We ran PET-OMat-S (machine-learned potential) on the (100) facet of tetragonal BaCaLa [P4/nmm] (5.9 Å thin film) and found that its surface formation energy is 0.45 J/m2. We ran HSE06 on the (11-20) surface of In3Al2P3Sb2 [R3m] (8.4 Å film) (remark: doubtful: it includes the strain energy of another functional's geometry) and found that its surface formation energy is 0.50 J/m2. We ran HSE06 on the (001) facet of monoclinic TiMnO<sub>4</sub> [P2/c] (4.9 Å thin film) (remark: not the ground state) and found that its surface formation energy is 1.16 J/m2. We ran HISS on the (11-20) surface of La2Pt3NiIn2 [P3m1] (6.9 Å film) (remark: doubtful: it includes the strain energy of another functional's geometry) and found that its surface formation energy is 1.21 J/m2. When the (110) surface of Ni4Si [I4/m] (3.8 Å film) is calculated with mBEEF (remark: doubtful: it includes the strain energy of another functional's geometry), the surface formation energy is 2.51 J/m2. When the (100) facet of orthorhombic TiSi<sub>2</sub>C<sub>3</sub> [Imm2] (9.4 Å thin film) is calculated with PET-OMat-S+D3(BJ) (machine-learned potential), the surface formation energy is 2.44 J/m2. We ran CHGNet 0.3.0 (machine-learned potential) on the (010) facet of orthorhombic Cr<sub>4</sub>Ni [Fmmm] (7.7 Å thin film) and found that its surface formation energy is 2.15 J/m2. When the (11-20) facet of trigonal CsHgBiF<sub>6</sub> [P312] (6.2 Å thin film) is calculated with LDA (remark: doubtful: it includes the strain energy of another functional's geometry), the surface formation energy is 0.40 J/m2. When the (110) facet of tetragonal TiTe<sub>4</sub> [P4/mcc] (18.2 Å thin film) is calculated with PBEsol, the surface formation energy is 0.27 J/m2. When the (010) facet of orthorhombic Ba<sub>2</sub>IrPdIn<sub>4</sub> [Amm2] (4.5 Å thin film) is calculated with r2SCAN, the surface formation energy is 0.84 J/m2. When the (11-20) facet of rhombohedral ordered CdS<sub>0.5</sub>Te<sub>0.5</sub> [R3m] (6.5 Å thin film) is calculated with PBEsol, the surface formation energy is 0.30 J/m2. We ran r2SCAN on the (001) facet of tetragonal LiCl [P4<sub>2</sub>/mnm] (11.8 Å thin film) and found that its surface formation energy is 0.28 J/m2.